Calculations on CuYTe2 (I-42d) with r²SCAN yield a formation energy of -0.85 eV/atom.

With r2SCAN+SOC, we obtain for NiPd2Sc3 (P4/mmm, No. 123) (-3% uniaxial strain along [110]) (remark: doubtful) an energy relative to the unstrained cell of 5.491 meV/atom.

With GGA-PBEsol, we obtain for W2TaZrSi2 (Fmm2, No. 42) a calculated band gap of 0.00 eV.

With r²SCAN, we obtain for NbScSe4 (C2/m, No. 12) an electron effective mass of 0.33 m_e.

With r²SCAN, we obtain for Zn4HgS3Se2 (R3m, No. 160) a calculated smallest direct gap of 0.684 eV.

Calculations on Sn2Rh (Fm-3m, No. 225) with N12 yield a lowest optical phonon at the zone centre (negative if imaginary) of 146.4 cm⁻¹.

With SCAN+rVV10, we obtain for BeK2RbCsAs2 (R3m, No. 160) (remark: doubtful: it includes the strain energy of another functional's geometry) a formation energy of -0.51 eV/atom.

With HSEsol, we obtain for ScRbTe2 (P63/mmc, No. 194) a calculated band gap of 1.53 eV.

Calculations on TiSc2B6 (P6/mmm, No. 191) with GGA-PBEsol (remark: without LO-TO splitting) yield a highest zone-center phonon of 863 cm-1.

With HSE06+D3(BJ), we obtain for Sb2Se2Te (R-3m) (-1% uniaxial strain along [0001]) a calculated smallest direct gap of 0.494 eV.

With GGA-PBEsol, we obtain for Pb5Sb2OTe (P4/mmm, No. 123) a bulk modulus of 51 GPa.

With optB88-vdW, we obtain for NiRhLaCa (Amm2, No. 38) (remark: doubtful: it includes the strain energy of another functional's geometry) a formation energy of -0.45 eV/atom.